Calculated properties

## V2TaSiC4 (P3m1), ε_biax = +1% in the (10-10) plane
r²SCAN results
remark: without LO-TO splitting
highest-frequency Γ mode without LO–TO splitting: 730 cm^-1

## NaGeSb (P3m1)
r²SCAN results
remark: doubtful: the gap is so narrow that the bands may be inverted
reciprocal of the direction-averaged inverse hole effective mass: 0.307 m_0

## AlCaSr2N3 (P4/mmm)
PBEsol results
E_f: -0.75 eV/atom

## ZnC4H4Se4 (C2)
r²SCAN results
remark: without LO-TO splitting
highest-frequency Γ mode without LO–TO splitting: 3067 cm^-1